{"formula": "amorphous InGa3Zn2O8 capped with amorphous HfO2", "case": "added F atom (bonded to 1 Zn at 2.02 Å and 1 Hf at 2.04 Å with an angle of 122°; 0.5 Å into the amorphous HfO2 from the interface) at an O vacancy with added 2 F (charge +2; 1.5 Å into the amorphous HfO2 from the interface) in a stack", "xc": "DFT-HSE06", "remark": "one small model of the interface; includes a wider rearrangement of the stack", "ground-state F partial charge from intrinsic atomic orbitals [e]": -0.60}